Calculated properties

Within r2SCAN, La2Zr2O5S2 in I4/mmm is found to have a heat of formation of -3.4 eV atom⁻¹.